Simulation summary

HfPd3Co3Ge4 in Pm, no. 6 by rMS-RPBEl (remark: doubtful: it includes the strain energy of another functional's geometry) → mixing energy relative to Co6HfGe4 and Pd6HfGe4 in the P-6m2 structure 50.42 meV atom⁻¹